First-principles data

Task: estimate the DFT-LDA result for rhombohedral ordered ZrSe1.75S0.25 (space group No. 160) (remark: doubtful: it includes the strain energy of another functional's geometry).
Answer: ΔH_mix relative to ZrS2 (Fd-3m) and ZrSe2 (Fd-3m) -0.151 meV atom⁻¹